Simulation summary

At the HSE06 ΔSCF on r2SCAN geometries level, the F–Ba complex (F_O–Ba_Hf) in baddeleyite-type hafnium oxide (charge -1, on the O site with 3 Hf at 2.04 to 2.14 Å, atom: Ba with 6 O at 2.36 to 2.60 Å and 1 F at 2.42 Å, part of the defect) (remark: such values missed their lab check, which had only other elements) shows a Ba 3d core-level binding energy shift relative to substitutional Ba on the Hf site in charge state -2 of 0.53 eV.